Computed values

We ran HSE06 on ZrSnO4 [I-4m2] and found that its calculated band gap is 4.94 eV.
When CdPb2S2Se [Cm] is calculated with PBEsol, the Debye temperature ΘD from the average sound velocity is 186.3 K.
When Al3Ti4 [P6/mmm] is calculated with PBEsol (remark: without LO-TO splitting), the highest Γ-point phonon frequency is 500 cm⁻¹.
We ran SevenNet-l3i5 (machine-learned potential) on BaSbO3 [P-1] and found that its Voigt–Reuss–Hill shear modulus is 38.15 GPa, its Young's modulus (Voigt–Reuss–Hill average) is 103.2 GPa, its highest phonon frequency at q = 0 for the cell used in the calculation is 548.2 cm⁻¹, its νH is 0.353, its speed of sound (longitudinal, polycrystalline) is 5.095 km/s and its transverse elastic wave velocity in the polycrystal is 2.429 km/s.
When PbV3 [Cmcm] (with the lattice vectors of Ti3Pb) is calculated with PBEsol, the density of states within about 0.2 eV of the Fermi energy is 1.225 states/eV per atom.
We ran PBEsol on Al6Zn2Rh [P-62m] and found that its volume is 15.3 Å³ per atom.
We ran PBEsol on Mn3FeAl4 [P4/mmm] (+3% biaxial strain in the (110) plane) (remark: without LO-TO splitting) and found that its highest Γ-point phonon frequency is 368 cm⁻¹.
When Cu7Au [Fm-3m] is calculated with PBEsol (remark: without LO-TO splitting), the highest Γ-point phonon frequency is 261 cm⁻¹.
We ran r2SCAN on Sr2GeSe4 [P21/m] (with the lattice vectors of Sr2GeS4) and found that its mean nearest-neighbor separation is 2.520 Å and its average Se-site bond length (first coordination sphere) is 2.318 Å.
When Sr2OTe [P4/nmm] (with the lattice vectors of Ba2OTe) is calculated with r2SCAN, the mean nearest-neighbor separation is 2.749 Å and the average Sr-site bond length (first coordination sphere) is 2.599 Å.
We ran PBEsol+DMFT on InTi3N [Pm-3m] (under biaxial strain of +1% in the (001) plane) and found that its maximum PM-phase persistent d-shell moment is 0.290 μ_B, its largest instantaneous d-electron local moment is 1.629 μ_B and its quasiparticle mass enhancement is 1.349.
When TaYO4 [I-4m2] is calculated with r2SCAN (remark: doubtful), the CBM effective mass is 0.52 mₑ.
We ran AM05 on PtNb [Pmma] ([010]–[001] shear strain: +3.6%) and found that its density of states within about 0.2 eV of the Fermi energy is 0.874 states/eV per atom and its mean Fermi velocity ⟨vF⟩ is 3.928 10⁵ m/s.
When MgCdZn3S5 [R3m] (-2% biaxial strain in the (0001) plane) is calculated with r2SCAN+D4, the calculated minimum vertical band gap is 2.306 eV.
We ran PBEsol+D3(BJ) on CsInBr3 [Imm2] and found that its calculated minimum vertical band gap is 2.605 eV.
We ran r2SCAN on ZnCa3O4 [Pm] and found that its calculated minimum vertical band gap is 2.709 eV.